[HSE06-D3(BJ)//r2SCAN+rVV10 with a CCSD(T) cluster correction] amorphous SiO2 with 4.1 OH per nm², reaction O-H* + SiH3(NiPr2) → O-SiH2(NiPr2)* + H2 (first ligand exchange), 1.45 nm² cell (remark: not checked against measurements; one patch of a glass that a learned potential made): E(pre-reaction complex) − E(surface) − E(gas-phase reactant) = -1.18 eV
[HSE06-D3(BJ)//r2SCAN+rVV10] β-Si3N4(0001) with 6.0 NH2 and 6.0 NH per nm², reaction Si-N-H* + Si2Cl6 → Si-N-Si(SiCl3)Cl2* + HCl (next cycle's ligand exchange; following N-H* + SiCl4 → N-SiCl3* + HCl and then N-SiCl3* + NH3 → N-SiCl2(NH2)* + HCl and then N-SiCl2(NH2)* + NH3 → N-SiCl(NH2)2* + HCl and then N-SiCl(NH2)2* + NH3 → N-Si(NH2)3* + HCl; the grafted Si is bonded to one NH of the surface; SiCl3 = trichlorosilyl), 1.50 nm² cell (remark: not checked against measurements): E(pre-reaction complex) − E(surface) − E(gas-phase reactant) = -1.15 eV, E(separated products) − E(separated reactants) = -0.47 eV, final-state energy with the by-product desorbed, referenced to the isolated reactants (best site found) = -0.55 eV, energy change on going from infinitely separated reactants to surface-bound products, before any desorb = -0.88 eV, volatile by-product desorption energy = 0.41 eV
[HSE06-D3(BJ)//r2SCAN+rVV10 with a CCSD(T) cluster correction] hydrogen-terminated silicon (110) with one Si-H bond per top-layer atom, etch step (*Si)(*SiH)2Si• + CH3Cl(g) → (*Si)(*SiH)2SiCl + CH3(g) (the dangling bond taking Cl from CH3Cl), 1.25 nm² surface cell (remark: not checked against measurements): E_ads = E(surface + reactant) − E(surface) − E(reactant) = -0.21 eV, E(separated products) − E(separated reactants) = -0.55 eV, final-state energy relative to the separated reactants (products still adsorbed) = -0.66 eV, desorption energy E_des of the volatile product = 0.11 eV
[r2SCAN+rVV10] dimerized Ge(100)-(2×1) with one terminal Ge-H bond per dimer atom, etch step (*Ge)2(*GeH)Ge• + CCl4(g) → (*Ge)2(*GeH)GeCl + CCl3(g) (the dangling bond taking Cl from CCl4), 1.28 nm² surface cell (remark: not checked against measurements): E_ads = E(surface + reactant) − E(surface) − E(reactant) = -0.31 eV, E(separated products) − E(separated reactants) = -0.98 eV, final-state energy relative to the separated reactants (products still adsorbed) = -1.21 eV, desorption energy E_des of the volatile product = 0.23 eV